compound & functional & remark & result \\
\hline
single-layer PtS2 supported on graphite & r2SCAN+rVV10 with HSE06 band edges & this method failed a lab check: a barrier's change between two contacts, against spectra & electron barrier height 0.456 eV; hole barrier height 2.19 eV \\
Fe3Al(100) (Fm-3m)/BaWO4(001) (I4_1/a) interface & r2SCAN+rVV10 with HSE06 band edges & this method failed a lab check: a barrier's change between two metals on one substrate & electron barrier height 1.03 eV; hole barrier height 5.19 eV \\
MnAl(001) (P4/mmm)/CoAl2O4(110) (Fd-3m) interface, lattice match 2 & r2SCAN+rVV10 with HSE06 band edges & this method failed a lab check: a barrier's change between two metals on one substrate & electron barrier height 2.22 eV; hole barrier height 2.87 eV \\
V(110) on YF3(010) (β-YF3 structure) & r2SCAN+rVV10 with HSE06 band edges & - & electron barrier height 3.29 eV \\
ZrPtGe(001) (Pnma)/Y2SiO5(10-1) (C2/c) interface & r2SCAN+rVV10 with HSE06 band edges & this method failed a lab check: a barrier's change between two metals on one substrate & electron barrier height 2.29 eV; hole barrier height 4.27 eV \\
InAlAs2(110)–Sb interface & r2SCAN with HSE06 band edges & this method failed a lab check: a barrier's change between two contacts on one III–V crystal; this method failed a lab check: a barrier's change between two nitrides or other such compounds on Si or Ge & electron barrier height 0.673 eV; hole barrier height 0.687 eV \\
YB4(001) (P4/mbm)/Ca2V2O7(101) (P-1) interface & r2SCAN+rVV10 with HSE06 band edges & this method failed a lab check: a barrier's change between two metals on one substrate & electron barrier height 0.622 eV; hole barrier height 3.89 eV \\
InGaAs2(110)–Cr3Si interface & r2SCAN with HSE06 band edges & this method failed a lab check: a barrier's change between two contacts on one III–V crystal; this method failed a lab check: a barrier's change between two nitrides or other such compounds on Si or Ge & electron barrier height -0.190 eV; hole barrier height 0.709 eV \\